With r2SCAN+rVV10, we obtain for amorphous Ta40Hf28Al16Zr16 oxide (remark: a learned potential made the glass; this method failed its lab check; its conductivities tend to be low) a thermal conductivity (Allen-Feldman, 100 K) of 0.372 W m-1 K-1, a thermal conductivity (Allen-Feldman, 150 K) of 0.519 W m-1 K-1, a thermal conductivity (Allen-Feldman, 200 K) of 0.632 W m-1 K-1, a thermal conductivity (Allen-Feldman, 250 K) of 0.716 W m-1 K-1, a thermal conductivity (Allen-Feldman, 400 K) of 0.860 W m-1 K-1 and a thermal conductivity (Allen-Feldman, 500 K) of 0.907 W m-1 K-1.
Calculations on 45.2HfO2·41.8SiO2·13Al2O3 glass with r2SCAN+rVV10 (remark: a learned potential made the glass) yield an optical relative permittivity ε_opt of 3.16 and a static relative permittivity of 10.1.
With DFT-r2SCAN, we obtain for a F atom occupying an O site (F_O) in Si40N40O20 glass (mean across sites) (remark: the same calculation in HSE06 failed its lab check in oxides; a learned potential made the glass) a (+/0) CTL above the VBM of 2.24 eV, a (0/−) CTL above the VBM of 2.08 eV and a (+/−) CTL above the VBM of 2.16 eV.
Calculations on amorphous Hf75Sr25 oxynitride with 18% N with r2SCAN+rVV10 (remark: a learned potential made the glass) yield a ρ of 8.180 g/cc, an elastic modulus (E) of 113.809 GPa, a mean coordination of the cations of 6.094, a mean nearest-neighbour bond distance of 2.244 Å and a formation energy of -3.253 eV atom⁻¹.